monoclinic potassium silver bromide K2Ag3Br5 (C2/m)
functional: SevenNet-l3i5+D3(BJ) (machine-learned potential)
enthalpy of formation: -1.06 eV per atom

monoclinic tantalum tin oxide Ta3SnO8 (P2)
functional: DFT-LDA
remark: doubtful: it includes the strain energy of another functional's geometry
enthalpy of formation: -2.86 eV per atom

Pd4AgCuAl2 (R-3m)
functional: DFT (PBEsol)
enthalpy of formation: -0.58 eV per atom

Sc6O (P-31m)
functional: r2SCAN meta-GGA
enthalpy of formation: -0.92 eV per atom

Cs3Au2Cl3IBr (I-4m2)
functional: rVV10
remark: doubtful: it includes the strain energy of another functional's geometry
enthalpy of formation: -1.27 eV per atom

CoPt2Al2 (Imm2)
functional: PET-OMat-S (machine-learned potential)
enthalpy of formation: -0.52 eV per atom

Ag2ZnSnS4 (P-42m), P-42m order with 33% unlike pairs
functional: r2SCAN meta-GGA
enthalpy of formation: -0.29 eV per atom

orthorhombic Cr5Ru3 intermetallic (Cmmm)
functional: rVV10
remark: doubtful: it includes the strain energy of another functional's geometry
enthalpy of formation: 0.20 eV per atom

rhombohedral LaGaO3
functional: r2SCAN meta-GGA
enthalpy of formation: -3.02 eV per atom

rhombohedral cadmium mercury telluride Cd5Hg2Te7 (R3m)
functional: DFT (PBEsol)
enthalpy of formation: -0.30 eV per atom

tetragonal Sb2S2Te (I4/mmm)
functional: AM05
remark: doubtful: it includes the strain energy of another functional's geometry
enthalpy of formation: 0.00 eV per atom

monoclinic lanthanum indium germanide La3In2Ge4 (C2/m)
functional: WC
remark: doubtful: it includes the strain energy of another functional's geometry
enthalpy of formation: -0.63 eV per atom

triclinic ordered Zn0.5Cd0.5As4 (P-1)
functional: PET-MAD-S 1.6 (machine-learned potential)
enthalpy of formation: -0.05 eV per atom

HNiS2 (Pmn21)
functional: r2SCAN+rVV10
enthalpy of formation: -0.37 eV per atom

CaMgPH (R-3m)
functional: MACE-MPA-0+D3(BJ) (machine-learned potential)
enthalpy of formation: -0.87 eV per atom

orthorhombic BeMn4Se3Te2 (Imm2)
functional: SevenNet-l3i5 (machine-learned potential)
remark: not the ground state
enthalpy of formation: -0.32 eV per atom

orthorhombic mercury tin sulfide HgSnS (Cmcm)
functional: rev-vdW-DF2
enthalpy of formation: -0.33 eV per atom

trigonal V3Se2Te4 (P3m1)
functional: MS0
remark: doubtful: it includes the strain energy of another functional's geometry
enthalpy of formation: -0.47 eV per atom

triclinic Cu2CdGeSeS3 (P1)
functional: r2SCAN+D3(BJ)
remark: doubtful: it includes the strain energy of another functional's geometry
enthalpy of formation: -0.51 eV per atom

rhombohedral CdInSbS (R3m)
functional: MACE-MPA-0 (machine-learned potential)
enthalpy of formation: -0.34 eV per atom

Y2Ga2Ge2N (I4/mmm)
functional: MS0
remark: doubtful: it includes the strain energy of another functional's geometry
enthalpy of formation: -0.53 eV per atom

hexagonal BaAgBi intermetallic (P63/mmc)
functional: WC
enthalpy of formation: -0.68 eV per atom

monoclinic Ca3MgZn2N2Sb2 (Pm)
functional: HSE06 hybrid DFT
remark: doubtful: it includes the strain energy of another functional's geometry
enthalpy of formation: -0.67 eV per atom

trigonal titanium niobium aluminum nitride Ti3NbAl2N2 (P3m1)
functional: rSCAN
remark: doubtful: it includes the strain energy of another functional's geometry
enthalpy of formation: -1.19 eV per atom

rhombohedral Hf3Fe4Ga intermetallic (R-3m)
functional: vdW-DF2
enthalpy of formation: -0.30 eV per atom

monoclinic Sr2Si3O8 (C2/m)
functional: DFT (PBEsol)
enthalpy of formation: -2.90 eV per atom

PdTa2Te5Se (Cm)
functional: r2SCAN+rVV10
enthalpy of formation: -0.45 eV per atom

tetragonal Ba6MgCu intermetallic (I4/mmm)
functional: PET-OMat-S (machine-learned potential)
enthalpy of formation: 0.04 eV per atom

cubic Li3Ga intermetallic (Fm-3m)
functional: DFT (PBEsol)
enthalpy of formation: -0.21 eV per atom

tetragonal CrIr4 intermetallic (I4/m)
functional: DFT (PBEsol)
enthalpy of formation: -0.12 eV per atom

tetragonal magnesium copper gallium selenide Mg2CuGaSe4 (I-4)
functional: MACE-MPA-0+D3(BJ) (machine-learned potential)
enthalpy of formation: -0.83 eV per atom

orthorhombic niobium carbide NbC (Immm)
functional: RPA@r2SCAN
enthalpy of formation: -0.65 eV per atom
lab value: NbC (Fm-3m): formation enthalpy -138 kJ/mol (298 K)